CoSi2 (Fm-3m), vacancy-mediated migration of K, substitutional on the Si site, paired with V_Si
functional: optB86b-vdW on r2SCAN geometries
remark: not checked against measurements; an upper bound; activation energies built on it missed their lab check
migration barrier (in all three dimensions): 3.14 eV

sphalerite-structure AlN:(Ga,Lu) with 12.5 at.% Ga and 12.5 at.% Lu relative to all cations, zero external stress, random alloy modelled by one Al36Ga6Lu6N48 SQS
functional: HSE06 on r2SCAN+rVV10 geometries
remark: this method missed its lab check
calculated band gap (counting any defect levels): 4.30 eV

Sb in place of one Si atom in the top plane of the Si-terminated hexagonal MoSi2(10-11) surface
functional: rev-vdW-DF2
remark: this method missed its lab check on pure metals
substitution energy (Sb taken from gaseous SbH3 minus 3/2 H2, Si returned to solid Si): -2.13 eV
segregation energy (from the like site 4.5 Å deep, negative if this site is favored): -2.76 eV

HfO2 (Pca21), polar orthorhombic structure, axes b < c < a, in shear on (001) along [010], other stresses relaxed
functional: r²SCAN
remark: this method missed its lab check
ratio of the ideal strength to the shear modulus: 0.095

reaction Cu(Me-amd)* → Cu* + Me-amd* on Al-terminated θ-CuAl2(001) precovered with 16.4 H per nm², 1.46 nm² cell, Me-amd: N,N'-dimethylacetamidinate
functional: optB88-vdW//rev-vdW-DF2
remark: the same calculation in rev-vdW-DF2 missed its lab check on clean surfaces' barriers; the surface itself rearranges; the layer rearranges into a higher form than its reference, and a lower one may exist; an adsorbed state may be short-lived; it may split as it lands; the saddle has no imaginary mode on a rigid slab; the search may have missed a lower arrangement of the layer; may include a further rebuilding of the surface
activation barrier from the adsorbed reactant: 0.33 eV

zinc-blende InP (F-43m), Sr on In's site, charge -1, no free-carrier scattering, 1e20 defects/cm³, 300 K, relaxation-time approximation
functional: PBEsol (partly with r2SCAN force constants) + T-matrix and Boltzmann transport
remark: the same calculation in r2SCAN missed its lab check on dopants that give free carriers; the defect's scattering is probably a little low
phonon frequency (below which 50% of the heat is carried): 1.5 THz
phonon mean free path (below which 50% of the heat is carried): 160 nm

Mo2N (I41/amd), Bi_Mo
functional: r²SCAN
remark: not checked against measurements; the host's order may not be its lowest; the perfect host can distort, which makes this less sure; the ideal crystal is unstable in this method; may not be converged with the cell's size
solution energy (against bulk Bi and bulk Mo): 3.75 eV

the reaction WO2Cl2* → WOCl2* + O* on Si-terminated tetragonal WSi2(112) precovered with 14.5 Si per nm², 1.24 nm² cell
functional: harmonic transition-state theory on r2SCAN+rVV10//rev-vdW-DF2
remark: the same calculation in rev-vdW-DF2 missed its lab check on clean surfaces' barriers; the surface itself rearranges; the saddle has no imaginary mode on a rigid slab; the search may have missed a lower arrangement of the layer; the saddle is mainly another motion than the bond's breaking; may be too fast, as any rise to the separated fragments isn't counted
log10 of the forward rate constant in s⁻¹ (200 °C): 4.5
log10 of the forward rate constant in s⁻¹ (300 °C): 5.8
log10 of the forward rate constant in s⁻¹ (400 °C): 6.7